Computed values

## HfLi8O6 (space group No. 148), 2.5 GPa
PBEsol results
remark: doubtful
CBM effective mass: 1.50 mₑ

## La4O9Y2 (space group No. 146), -0.5% isotropic strain within the (0001) plane
PBE results
CBM effective mass: 1.18 mₑ

## GeSi11 (space group No. 25)
PBEsol results
remark: doubtful
CBM effective mass: 0.26 mₑ

## Al2InSb3 (space group No. 156)
PBEsol results
CBM effective mass: 0.16 mₑ

## NaSeTeY (space group No. 160)
PBEsol results
CBM effective mass: 0.45 mₑ

## Cl4Zr (space group No. 13), applied [010]–[001] shear of +1.5%
LDA results
CBM effective mass: 2.15 mₑ

## Mg3Al2N4 (space group C2/c), +2.4% uniaxial strain along [100], other dimensions held
revTPSS results
CBM effective mass: 0.26 mₑ

## GeSe4Sn3 (space group No. 6), -0.5% isotropic strain within the (001) plane
r2SCAN+rVV10 results
CBM effective mass: 0.26 mₑ

## Al2AsP (space group No. 8), cell parameters taken from Ga2PAs
PBE results
remark: doubtful
CBM effective mass: 0.33 mₑ

## AlAs3In3P (space group No. 160), +1.5% isotropic strain within the (0001) plane
LDA results
remark: doubtful: the gap is so narrow that the bands may be inverted
CBM effective mass: 0.02 mₑ

## Al4P3As (space group I-42m)
LDA results
CBM effective mass: 0.30 mₑ

## Mg3Pb3S8Zn2 (space group No. 12)
r²SCAN results
remark: doubtful
CBM effective mass: 0.33 mₑ